Calculated properties

| formula | space group | theory | magnetisation μ$_{0M}$ [T] | spin polarisation P(E$_F$) [%] |
|---|---|---|---|---|
| La$_3$Y$_3$Au$_4$ | Amm2 | r2SCAN | 0.019 | 4 |